Calculated properties

- KCdP (P-6m2), element: K: r2SCAN, harmonic root-mean-square displacement of K along one axis at 298 K by r2SCAN 0.151 Å